Calculated properties

HSE predicts that rhombohedral Mg4Pd3Zn in R-3m, No. 166 has a volume per atom of 16.3 Å^3/atom. r²SCAN+D3(BJ) gives monoclinic ZrSeTe in C2/m, No. 12 (uniaxially strained by -0.8% along [010]) a longest Zr–neighbour distance in the first coordination sphere of 2.913 Å and an average strain perpendicular to the loading direction of 0.150 %. vdW-DF-cx predicts that orthorhombic niobium(IV) sulfide (NbS2) in Fmm2, No. 42 has a volume per atom of 19.2 Å^3/atom. r²SCAN gives cubic In3S4 in Fd-3m, No. 227 a computed bandgap energy of 0.00 eV.